RbTaNb2O8 in P2/c, (100) surface by DD-RSH-CAM, as a correction to r²SCAN+rVV10 -> ionisation energy (DD-RSH-CAM) 5.44 eV, EA (DD-RSH-CAM) -1.01 eV
AlGe<sub>14</sub>As in R3m, No. 160 by r2SCAN meta-GGA -> shear modulus μ 51 GPa, E-modulus 123 GPa
Cs2SrF4 in I4/mmm by r²SCAN+rVV10 -> average volume per atom 23.4 A^3/atom
MgZnBe<sub>2</sub>Te<sub>4</sub> in P2/m, No. 10 by HSE06 hybrid DFT -> computed electronic band gap 1.56 eV
Cd<sub>2</sub>AlTaO<sub>6</sub> in R-3, No. 148 by r2SCAN meta-GGA -> B<sub>0</sub> 209 GPa
hcp hafnium by r2SCAN meta-GGA -> theoretical density 13.26 g/cm3, signed distance to the hull of all other phases (positive above) 0 meV atom⁻¹, cohesive energy E<sub>c</sub> 6.36 eV atom⁻¹, DOS at the Fermi level 0.62 per eV per atom; vs lab value: density 13.2 g/cm³ (hcp), cohesive energy 148.5 kcal/mol (298 K)
Y4Al2C5 in P2/m, interstitial He by r2SCAN meta-GGA (remark: in a cell of 44 atoms) -> binding energy of an extra helium atom to the host lattice -0.80 eV, change in cell volume induced by one extra helium atom 1.2 Å³
Tl2WO4 in C2, (001) surface by r2SCAN meta-GGA -> specific surface energy 0.13 J/m2